Simulation summary

crystal; symmetry; method; volume [Å³/atom]
InHClF; Pmmm; PET-MAD-S 1.6 (machine-learned potential); 19.8
TiLi; Pm-3m; SevenNet-0 (machine-learned potential); 13.9
IrNiGaBi; Pmn2_1; r2SCAN meta-GGA; 17.9
NbSiC2; R3m; r2SCAN meta-GGA; 12.3